Calculated properties

Task: estimate the LAK on r2SCAN geometries result for an O atom (bonded to 1 In, 1 Ga and 1 Zn at 1.84 to 2.12 Å) in low-density non-crystalline InGaZnO$_{4}$ (mass density 4.75 g/cm³) (quenched structure 4, no defects) (remark: such values missed their lab check; a learned potential made the glass).
Answer: quadrupole coupling C_Q of ¹⁷O 4.01 MHz

Q: What does PBEsol ΔSCF on r2SCAN+rVV10 geometries give for an O atom (bonded to Mo) of intact adsorbed MoO2Cl2 on hydroxylated wurtzite ZnO(0001) surface with 5.6 OH per nm² in bridge sites (surface coverage 0.92 nm⁻²) (remark: not checked against measurements; the slab has an unscreened polarization field; partly dissociated, with a bond stretched by over 18%; a bond of the surface opens; less sure, as electrons probably drifted into a level that the hole pulls down)?
A: The core-level O 1s binding-energy shift (relative to O bonded to Mo in gaseous MoO2Cl2) is -4.16 eV.

Q: What does transition-state theory on r2SCAN+rVV10 give for the reaction Si-O + HF → Si-F + H-O of one molecule with one Si-O bond in compacted SiO$_{2}$ glass (one bond chosen as representative, 1.62 Å long, coordination 4 O at the attacked Si and 2 Si at the leaving O, angle at that O 139°) (remark: not checked against measurements; the glass is a bond-switching model; rough, as the saddle's unstable mode wasn't resolved; the attacked bond doesn't fully break; no tunnelling or back reaction)?
A: The log10 of the prefactor in s⁻¹ (including the zero-point term, 25 °C) is 12.9, the log10 of the rate constant in s⁻¹ (once the molecule is beside the bond, 400 °C) is 4.2, the log10 of the rate per bond in s⁻¹ (in equilibrium with the gas at 1 bar, 400 °C) is -2.8, the log10 of the prefactor in s⁻¹ (including the zero-point term, 400 °C) is 12.5, the log10 of the rate constant in s⁻¹ (once the molecule is beside the bond, 900 °C) is 7.5 and the log10 of the rate per bond in s⁻¹ (in equilibrium with the gas at 1 bar, 900 °C) is 0.7.

Q: What does HSE06 on r2SCAN geometries give for an O atom (bonded to 3 Ga; 2.50 Å from the defect) (the lower in coupling of 2 such) at interstitial H (charge -1; as H on metal; nearest metals Ga at 1.5 Å, Ga at 1.9 Å, Ga at 2.9 Å, Ga at 3.2 Å and Ga at 3.3 Å) in am-Ga$_{2}$O$_{3}$ (remark: such values missed their lab check; a learned potential made the glass; usually not the lowest form at this charge)?
A: The quadrupole coupling C_Q of ¹⁷O is 6.01 MHz.

Q: What does vdW-DF2 give for HexSH adsorbed on Ru(0001), with a quarter layer of O in hcp hollows (2×2) (intact molecule, surface coverage 0.99 nm^-2) (remark: not checked against measurements)?
A: The adsorption energy (negative if bound) is -1.42 eV.

Q: What does rev-vdW-DF2//r2SCAN+rVV10 give for Si(111), with one H on each top Si atom, after replacing 0.9 H per nm² by Br (1.15 nm² cell) (remark: r2SCAN+rVV10 missed its lab check on level shifts)?
A: The shift of the vacuum level from the unmodified surface (against the potential deep in the slab) is 0.19 eV.

Q: What does ωB97X-D3(BJ) give for gaseous F3NO⁻ (doublet, anion of: trifluoramine oxide)?
A: The zero-point energy is 0.289 eV, the lowest harmonic wavenumber is 56 cm-1 and the highest harmonic wavenumber is 1930 cm-1.

Q: What does HSE06-D3(BJ)//r2SCAN+rVV10 give for the reaction SiMe3(NEt2) → SiMe3* + NEt2* (SiMe3(NEt2) = (diethylamino)trimethylsilane) on a-HfO$_{2}$ (6.7 OH/nm²) (simulation cell cross-section 1.19 nm²) (remark: r2SCAN+rVV10 missed its lab check on barriers; one patch of a glass that a learned potential made)?
A: The activation barrier (from the adsorbed state) is 1.61 eV and the transition-state energy (relative to the separated reactants) is 0.37 eV.

Q: What does HSE06//r2SCAN+rVV10 give for the reaction HCl(g) → HCl(surface, split or whole) on rearranged form of hydroxylated hexagonal La2O3(0001), with OH, after adsorbing 6.7 HCl per nm² (1.20 nm² cell) (remark: not checked against measurements; a rebuilt layer, which a real surface needn't reach)?
A: The mean reaction energy (from zero up to this coverage) is -1.84 eV and the mean reaction energy (from 5.0 per nm² up to this coverage) is -2.11 eV.

Q: What does r2SCAN with HSE06 band edges give for a nitrogen interstitial defect in ordered Hf$_{0.5}$Zr$_{0.5}$O$_{2}$ [Cmmm] (remark: a lower state may be missing; the host's gap may be too narrow)?
A: The transition level above valence band (+3/+2) is 1.31 eV, the transition level below conduction band (+3/+2) is 3.98 eV, the transition level above valence band (-1/-3) is 3.31 eV and the transition level below conduction band (-1/-3) is 1.99 eV.

Q: What does HSE06 on r2SCAN+rVV10 geometries give for ZrO$_{2}$ in the polar orthorhombic Pca2_1 structure with Y replacing 6.25% and Ti replacing 3.12% of the cations, charge-balanced by vacancies on 1.56% of the O sites (cell relaxed to zero stress, single Zr$_{29}$Y$_{2}$TiO$_{63}$ SQS, all units switched together through Pbcm, oxygen penetrating the cation planes) (remark: not checked against measurements)?
A: The switching barrier is 149.8 meV per formula unit.

Q: What does RPBE//rev-vdW-DF2 give for Si(CH$_{3}$)$_{3}$* dissociation into Si(CH$_{3}$)$_{2}$* and CH$_{3}$* on W(110) (remark: not checked against measurements)?
A: The reaction energy (each species adsorbed separately) is -0.45 eV.

Task: estimate the B3LYP-D4/C-PCM with no outer waters result for aqueous-phase [Ge(H$_{2}$PO$_{4}$)(OH)$_{3}$(H$_{2}$O)] (trigonal bipyramidal, singlet, ligand bound by 1 phosphoryl O, protonated at phosphoryl O ×2; ligand, in any protonation state: phosphate).
Answer: O-H bond length of the most positive H 0.974 Å, zero-point energy 277.2 kJ/mol and coordination number of Ge 5

Task: estimate the r2SCAN on r2SCAN+rVV10 geometries result for the reaction Y-O + H2O → Y-OH + H-O of one molecule with one Y-O bond in Y$_{2}$Si$_{2}$O$_{7}$ in non-crystalline form (at one representative 2.19 Å Y–O bond, attacked Y coordinated by 7 O, leaving O by 1 Si and 2 Y at 108° and 141° to that bond) (remark: barely checked against measurements; a learned potential made the glass; other bonds change too; probably about 0.2 eV too low, to judge by coupled cluster on molecules; the search is unsure in glasses with a metal; the attacked bond doesn't fully break).
Answer: transition-state energy (relative to the free gas and the empty glass) 0.86 eV and activation barrier (from the molecule's lowest state beside the bond) 0.33 eV

Task: estimate the hybrid DFT (HSE06) result for the Si_DB–S complex (Si back-bonded to Ge, O and Si) close to the interface of the HfO$_{2}$/SiO$_{2}$ bilayer with Si$_{0.75}$Ge$_{0.25}$(001) fully strained to Si (0.6 Å from interface 1 into the Si$_{0.75}$Ge$_{0.25}$, whose upper (001) face abuts SiO$_{2}$) (remark: one site in one model; a lower structure may be missing; the passivant also bonds to other atoms; the defect moves or rebonds away from this site; this method missed its lab check).
Answer: transition level above valence band of Si0.75Ge0.25 (+1/-1) 0.32 eV

Task: estimate the HSE06-D3(BJ)//r2SCAN+rVV10 result for the reaction N-H* + MoCl5 → N-MoCl4* + HCl at a full inhibitor layer of butylamine (bound by BuNH2 → C4H11N*; 1.7 per nm²) on amorphous Si$_{3}$N$_{4}$ with 4.3×10¹⁴ cm⁻² NH$_{2}$ and 4.3×10¹⁴ cm⁻² NH (simulation cell cross-section 1.16 nm²) (remark: not checked against measurements; an unconfirmed saddle; its edge-sharing tetrahedra may be unusually reactive; its electronic state is in doubt; one patch of a glass that a learned potential made; the slab has a lower form).
Answer: activation barrier (from the adsorbed state) 0.85 eV